r²SCAN gives vacancy-assisted Fe migration in rhodium silicide (RhSi) in Pnma (at a Rh lattice site with a paired Rh vacancy, cell axes ordered b < a < c, rich limits bounded by the pure elements or by spontaneously forming vacancies, no competing compounds included) (remark: this method missed its lab check; an upper bound; diffusion in real samples may be far faster) an activation energy for diffusion including vacancy formation in the rhodium-rich limit of 5.65 eV and an activation energy for diffusion including vacancy formation in the silicon-rich limit of 3.96 eV. RPBE on r2SCAN geometries gives vacancy-assisted Li migration in dimolybdenum carbide (Mo2C) in Pbcn (Mo-site substitution plus Mo vacancy, a < c < b cell convention, element-rich limits at the elemental phases or spontaneous vacancy onset, ignoring other compounds) (remark: the same calculation in r2SCAN missed its lab check; diffusion in real samples may be far faster) an activation energy for diffusion including vacancy formation in the molybdenum-rich limit of 4.99 eV and an activation energy for diffusion including vacancy formation in the carbon-rich limit of 4.72 eV. r²SCAN predicts that vacancy-assisted Mn migration in rhodium aluminide (RhAl) in Pm-3m (Al sublattice, paired with V_Al, rich limits at the elemental references or the onset of spontaneous vacancy formation, other compounds not considered) (remark: this method missed its lab check; diffusion in real samples may be far faster) has an activation energy for diffusion including vacancy formation in the rhodium-rich limit of 2.68 eV and an activation energy for diffusion including vacancy formation in the aluminum-rich limit of 4.46 eV. r²SCAN predicts that Hf migration by the vacancy mechanism in Ta2N in P-31m (on Ta's site, paired with a vacancy of Ta, rich limits set by the pure elements or spontaneous vacancies, ignoring other compounds) (remark: this method missed its lab check; diffusion in real samples may be far faster) has an activation energy for diffusion including vacancy formation in the tantalum-rich limit of 6.24 eV and an activation energy for diffusion including vacancy formation in the nitrogen-rich limit of 4.69 eV. optB86b-vdW on r2SCAN geometries gives vacancy-assisted Ni migration in Ru2Al3 in I4/mmm (Ru sublattice, paired with V_Ru, rich limits at the elemental references or the onset of spontaneous vacancy formation, other compounds not considered) (remark: the same calculation in r2SCAN missed its lab check; an upper bound; diffusion in real samples may be far faster) an activation energy for diffusion including vacancy formation in the ruthenium-rich limit of 5.31 eV and an activation energy for diffusion including vacancy formation in the aluminum-rich limit of 3.64 eV. r²SCAN gives vacancy-assisted In migration in RuTi in Pm-3m (Ru sublattice, paired with V_Ru, rich limits at the elemental references or the onset of spontaneous vacancy formation, other compounds not considered) (remark: this method missed its lab check; a structure wasn't relaxed in its final electronic state; an upper bound; diffusion in real samples may be far faster) an activation energy for diffusion including vacancy formation in the ruthenium-rich limit of 7.01 eV and an activation energy for diffusion including vacancy formation in the titanium-rich limit of 5.32 eV. r²SCAN gives vacancy-assisted Ir migration in vanadium nitride (VN) in P-6m2 (N sublattice, paired with V_N, rich limits at the elemental references or the onset of spontaneous vacancy formation, other compounds not considered) (remark: this method missed its lab check; may not be converged with the cell's size; an upper bound; diffusion in real samples may be far faster) an activation energy for diffusion including vacancy formation in the vanadium-rich limit of 3.47 eV and an activation energy for diffusion including vacancy formation in the nitrogen-rich limit of 6.18 eV. optB86b-vdW on r2SCAN geometries predicts that Cr migration by the vacancy mechanism in TiAl3 in I4/mmm (starting from Cr on Al's site and a vacancy of Al, whose lowest pair has Cr moved to Ti's site, rich limits set by the pure elements or spontaneous vacancies, ignoring other compounds) (remark: the same calculation in r2SCAN missed its lab check; an upper bound; diffusion in real samples may be far faster) has an activation energy for diffusion including vacancy formation in the titanium-rich limit of 2.54 eV and an activation energy for diffusion including vacancy formation in the aluminum-rich limit of 3.08 eV. optB86b-vdW on r2SCAN geometries predicts that Os migration by the vacancy mechanism in TaN in P-62m (on Ta's site, paired with a vacancy of Ta, rich limits set by the pure elements or spontaneous vacancies, ignoring other compounds) (remark: the same calculation in r2SCAN missed its lab check; may not be converged with the cell's size; diffusion in real samples may be far faster) has an activation energy for diffusion including vacancy formation in the tantalum-rich limit of 6.19 eV and an activation energy for diffusion including vacancy formation in the nitrogen-rich limit of 3.51 eV. RPBE on r2SCAN geometries predicts that vacancy-assisted Y migration in zirconium diboride (ZrB2) in P6/mmm (Zr sublattice, paired with V_Zr, rich limits at the elemental references or the onset of spontaneous vacancy formation, other compounds not considered) (remark: the same calculation in r2SCAN missed its lab check; may not be converged with the cell's size; diffusion in real samples may be far faster) has an activation energy for diffusion including vacancy formation in the zirconium-rich limit of 10.95 eV and an activation energy for diffusion including vacancy formation in the boron-rich limit of 7.97 eV. r²SCAN gives Ca migration by the vacancy mechanism in AuAl2 in Fm-3m (on Al's site, paired with a vacancy of Al, rich limits set by the pure elements or spontaneous vacancies, ignoring other compounds) (remark: this method missed its lab check; may not be converged with the cell's size; diffusion in real samples may be far faster) an activation energy for diffusion including vacancy formation in the gold-rich limit of 1.66 eV and an activation energy for diffusion including vacancy formation in the aluminum-rich limit of 2.38 eV. RPBE on r2SCAN geometries predicts that Ta migration by the vacancy mechanism in HfB2 in P6/mmm (on Hf's site, paired with a vacancy of Hf, rich limits set by the pure elements or spontaneous vacancies, ignoring other compounds) (remark: the same calculation in r2SCAN missed its lab check; may not be converged with the cell's size; diffusion in real samples may be far faster) has an activation energy for diffusion including vacancy formation in the hafnium-rich limit of 11.02 eV and an activation energy for diffusion including vacancy formation in the boron-rich limit of 8.09 eV.